Computed values

| compound | space group | system | functional | relative energy of the most stable configuration found at 4.56 Å separation (q = -4, closest pair set to zero) [eV] |
|---|---|---|---|---|
| monoclinic ZrO2 | P21/c, #14 | Sr–Mg defect pair (SrZr–MgZr) | DFT-r2SCAN | -0.06 |